DFT results

Ru substituting for Ti in rhombohedral BaTiO3 (space group No. 160) was studied in r²SCAN with HSE06 band edges, where its highest stable charge state equals 4 e and its lower limit of the stable charge states equals -2 e. Re substituting for Ti in macedonite (PbTiO3) (each chemical potential set to the energy per atom of the pure element) was studied in r²SCAN with HSE06 band edges (remark: not checked against measurements), where its formation energy with the Fermi level at midgap equals 5.72 eV and its thermodynamically stable charge state at EF = E_VBM + Eg/2 equals 2 e. A C atom (bonded to O and Mo, and to Pt of the surface; one of 3 alike) of intact adsorbed Mo(CO)6 on clean (111) surface of platinum (areal coverage of 0.94 per square nanometer) was studied in r²SCAN ΔSCF on r²SCAN+rVV10 geometries (remark: not checked against measurements; at best metastable, as a reacted form is lower), where its C 1s core-level shift (work function of the adsorbate-free surface added) with respect to C bound to O and Mo in gaseous molybdenum hexacarbonyl equals -1.67 eV, its initial-state part of the C 1s shift (relative to C bonded to O and Mo in gaseous hexacarbonylmolybdenum, after adding the adsorbate-free surface's work function) equals 1.03 eV and its final-state (screening) part of the C 1s shift (relative to C bonded to O and Mo in gaseous hexacarbonylmolybdenum, after adding the adsorbate-free surface's work function) equals -2.70 eV. Within r²SCAN molecular dynamics, a knocked-on aluminum atom in cubic AlSb (space group No. 216) (E_PKA = 20.6 eV, one run, T = 0 K, 144 atoms, CN = 4 (Sb), initial velocity along [-1 0.15 0.55], 46° off the PKA→bonded neighbor vector, impact parameter b = 1.2 Å to Sb 5.0 Å ahead) is found to have an excess potential energy over the defect-free crystal at t = 404.51 fs of 13.96 eV, an excess potential energy over the defect-free crystal at t = 607.51 fs of 12.27 eV, an excess potential energy over the defect-free crystal at t = 911.2 fs of 11.25 eV and an excess potential energy over the defect-free crystal at t = 1369.18 fs of 8.68 eV.